{"compound": "SiO2", "space_group": "P-62c", "method": "DFT-r2SCAN", "magnetic moment [μ_B/atom]": 0.00}
{"compound": "orthorhombic CaSc₄O₆", "space_group": "Cmcm, orthorhombic", "method": "DFT-r2SCAN", "magnetic moment [μ_B/atom]": 0.00}
{"compound": "tetragonal NiPd₃", "space_group": "P4/mmm, tetragonal", "method": "DFT-r2SCAN", "magnetic moment [μ_B/atom]": 0.48}
{"compound": "tetragonal TaZnGa₂", "space_group": "I4̄m2, tetragonal", "method": "DFT-r2SCAN", "magnetic moment [μ_B/atom]": 0.00}
{"compound": "Zn5Re2N8", "space_group": "P-4", "method": "DFT-HSE06", "magnetic moment [μ_B/atom]": 0.00}
{"compound": "Ga4Al4GeSiSb4Te2", "space_group": "P222", "method": "r²SCAN+rVV10", "magnetic moment [μ_B/atom]": 0.00}
{"compound": "orthorhombic RbCa₃Ge₄", "space_group": "Pmmn, orthorhombic", "method": "DFT-r2SCAN", "magnetic moment [μ_B/atom]": 0.00}
{"compound": "Cu2SiO3", "space_group": "P63/m", "method": "DFT-r2SCAN", "magnetic moment [μ_B/atom]": 0.00}